DFT results

With DFT-LDA, we obtain for BaCaZr2O6 in Fm-3m a hole effective mass (harmonic mean over directions) of 1.194 mₑ.